formula, method, remark, result
Im-3m Cr(100) on R3m InSe(0001), r2SCAN+rVV10, this method failed a lab check: work of separation, separation work 1.36 J m⁻²
Ia-3 Mg3P2 (110) deposited on P31c Ge3N4 (10-10), r2SCAN+rVV10, -, separation work 1.83 J m⁻²; minimum distance across the interface d_min 1.72 Å; interface dipole (ID) -0.05 eV
P21/m MoTe2(001) on P63mc CdS(10-10), r2SCAN+rVV10, this method failed a lab check: work of separation, separation work 0.28 J m⁻²
Pm-3m NdB6 (111) deposited on Pmc21 ScAlN2 (100) [wurtzite (11-20)], r2SCAN+rVV10, this method failed a lab check: work of separation, separation work 1.82 J m⁻²
I4/mmm In (101) deposited on Pnma LaInO3 (110), r2SCAN+rVV10, this method failed a lab check: work of separation, separation work 1.01 J m⁻²
TiAl (101)/Zr-terminated Zr2SnC (0001) stack, r2SCAN+rVV10, this method failed its lab check, ideal work of separation (W_sep) 3.69 J m⁻²; work of adhesion Wad (at most 2γ_metal) 3.69 J m⁻²; contact angle (CA) 37 degrees
Al (111)/Si-terminated Mo5Si3 (110) stack, r2SCAN+rVV10, this method failed its lab check, ideal work of separation (W_sep) 2.15 J m⁻²; work of adhesion Wad (at most 2γ_metal) 2.06 J m⁻²; contact angle (CA) 0 degrees
I-42m Cu2CdSnTe4 (001) deposited on Fm-3m BaO (100), r2SCAN+rVV10, -, separation work 0.58 J m⁻²; minimum distance across the interface d_min 1.88 Å; interface dipole (ID) 1.45 eV